DFT results

formula & space group & system & functional & remark & result \\
\hline
orthorhombic Mg$_{2}$PbSnSe$_{4}$ & Pmm2, orthorhombic & - & MACE-MPA-0 (machine-learned potential) & - & frequency of the lowest Γ-point optical mode (negative values denote imaginary frequencies) -65.39 1/cm \\
tetragonal AuInS$_{2}$ & P4$_{2}$/m, tetragonal & - & GGA-PBEsol & doubtful: it relaxed to a cell whose proportions differ from the given one's by over 8% & frequency of the lowest Γ-point optical mode (negative values denote imaginary frequencies) 42.32 1/cm; mean electronic dielectric constant ε$_{∞}$ 5.042; zero-frequency electronic refractive index (directional average) 2.245; optical birefringence (extraordinary minus ordinary) 0.160 \\
SnZnSSe & Pmmn & - & GGA-PBEsol & - & frequency of the lowest Γ-point optical mode (negative values denote imaginary frequencies) -80.81 1/cm \\
NaTiSe4 & P21/c & +1% biaxial strain in the (010) plane & GGA-PBEsol & - & frequency of the lowest Γ-point optical mode (negative values denote imaginary frequencies) 31.35 1/cm \\
orthorhombic BaPbHf$_{2}$O$_{6}$ & Pmm2, orthorhombic & - & r²SCAN & - & frequency of the lowest Γ-point optical mode (negative values denote imaginary frequencies) 36.93 1/cm \\
monoclinic Sb$_{2}$WO$_{6}$ & C2/m, monoclinic & - & PET-OMat-S (machine-learned potential) & - & frequency of the lowest Γ-point optical mode (negative values denote imaginary frequencies) -120.4 1/cm \\
orthorhombic Eu$_{2}$Pd$_{2}$Al & Fdd2, orthorhombic & - & PET-OMat-S (machine-learned potential) & - & frequency of the lowest Γ-point optical mode (negative values denote imaginary frequencies) 59.60 1/cm \\
rhombohedral Fr$_{4}$CdP$_{2}$ & R$\bar{3}$m, rhombohedral & - & GGA-PBEsol & - & frequency of the lowest Γ-point optical mode (negative values denote imaginary frequencies) 25.52 1/cm \\
orthorhombic Y$_{2}$LuHf$_{3}$Ir$_{6}$ & Immm, orthorhombic & - & MACE-MPA-0 (machine-learned potential) & - & frequency of the lowest Γ-point optical mode (negative values denote imaginary frequencies) 49.76 1/cm \\
tetragonal C$_{3}$H$_{9}$In & P4$_{2}$/n, tetragonal & - & PET-OMat-S+D3(BJ) (machine-learned potential) & - & frequency of the lowest Γ-point optical mode (negative values denote imaginary frequencies) 28.62 1/cm \\
cubic SrTiO3 & Pm-3m & - & GGA-PBEsol & doubtful & frequency of the lowest Γ-point optical mode (negative values denote imaginary frequencies) -74.46 1/cm \\
orthorhombic Sr$_{2}$PtO$_{4}$ & Cmmm, orthorhombic & - & GGA-PBEsol & - & frequency of the lowest Γ-point optical mode (negative values denote imaginary frequencies) 84.98 1/cm \\
MgCo6As4 & P-6m2 & - & PET-OMat-S (machine-learned potential) & - & frequency of the lowest Γ-point optical mode (negative values denote imaginary frequencies) 116.5 1/cm \\
monoclinic La$_{2}$Mo$_{2}$C$_{3}$ & C2/m, monoclinic & - & SevenNet-l3i5 (machine-learned potential) & - & frequency of the lowest Γ-point optical mode (negative values denote imaginary frequencies) 84.57 1/cm \\
hexagonal Ca$_{3}$Ag$_{3}$SbP$_{2}$ & P$\bar{6}$, hexagonal & - & PET-MAD-S 1.6 (machine-learned potential) & - & frequency of the lowest Γ-point optical mode (negative values denote imaginary frequencies) 64.69 1/cm \\
hexagonal PtZn$_{2}$Sn & P6$_{3}$/mmc, hexagonal & - & PET-OMat-S (machine-learned potential) & - & frequency of the lowest Γ-point optical mode (negative values denote imaginary frequencies) 18.29 1/cm \\